Computed values

Task: estimate the r²SCAN result for W3TeS5 in No. 12 (elements: S and Te).
Answer: formation energy E_f of the most favorable S–Te swap defect -0.16 eV